First-principles data

GePtS3Se (#6) by SCAN+rVV10 => formation energy from the elements -0.48 eV per atom